Simulation summary

formula; case; method; remark; core-level Ir 4f7/2 binding energy (from the Fermi level, calibrated to one measured line) [eV]; core-level Ir 4f7/2 binding-energy shift (relative to the substrate's own line) [eV]
bare Ir(111) surface; "surface Ir atom (bonded to 9 Ir, and to Ru of the adsorbate; 0.1 Å above the adsorbate-free surface's top heavy atom) beside the adsorbed product of the step RuO4 → RuO3* + O*, areal coverage of 0.98 per square nanometer"; PBEsol ΔSCF on r²SCAN+rVV10 geometries; "its lab check passed, but had no case like this; the product may have lower forms"; 60.56; -0.25